Crystal & Space group & Method & Bulk modulus K [GPa] \\
\hline
hexagonal Ti3Co3Ge2Si & #174 & MACE-MPA-0 (machine-learned potential) & 181 \\